Computed values

Within RPBE//rev-vdW-DF2, the reaction Ru(cymene)(chd)* → Ru(cymene)* + chd* on Ru(0001) precovered with 5.7 NH per nm² (1.59 nm² cell, chd: 1,3-cyclohexadiene, cymene: p-cymene) (remark: the barrier may be too high, as the path starts above the reactants' lowest state; the reactant is unbound in this method, so this means little) is found to have an energy barrier for the surface reaction from the adsorbed initial state of 3.42 eV.

Within RPBE//rev-vdW-DF2, CH3OH* dissociation into CH2OH* + H* on the Rh(211) surface at an acac coverage of 1.7 nm⁻² (1.78 nm² cell, acac: acetylacetonate) (remark: the barrier may be too high, as the path starts above the reactants' lowest state) is found to have an energy barrier for the surface reaction from the adsorbed initial state of 0.74 eV and a transition-state energy relative to the separately adsorbed products of 0.59 eV.

CH3CHCHC* → CH2CHCHC* + H* on Ir(100) was studied in RPBE//rev-vdW-DF2, where its energy barrier for the surface reaction from the adsorbed initial state equals 0.75 eV.

Within r2SCAN+rVV10//rev-vdW-DF2, N2H4* → 2 NH2* on CO-precovered Mo(321) (9.0 CO/nm²) (1.11 nm² cell) (remark: the same calculation in rev-vdW-DF2 missed its lab check on clean surfaces' barriers; the layer rearranges into a lower form than its reference; the layer has a lower arrangement that the search missed; counts from the reactant's rearranged layer; the search may have missed a lower arrangement of the layer) is found to have an energy barrier for the surface reaction from the adsorbed initial state of 0.51 eV.

Within rev-vdW-DF2, the reaction Al(CH3CH(CH2)CH3)2(Cp)* → Al(CH3CH(CH2)CH3)(Cp)* + CH3CH(CH2)CH3* on Al/Ru-terminated RuAl(110) (remark: this method missed its lab check; an adsorbate's ring lies on the surface, and has nearly left its metal; the barrier may be too low, as DFT didn't follow the whole path) is found to have an energy barrier for the surface reaction from the adsorbed initial state of 0.62 eV.